Simulation summary

gaseous Si(SiH3)Cl2 (name: dichloro(silyl)silicon) was studied in CCSD(T)//ωB97X-D3(BJ), where its adiabatic ionisation potential (AIP) equals 7.25 eV.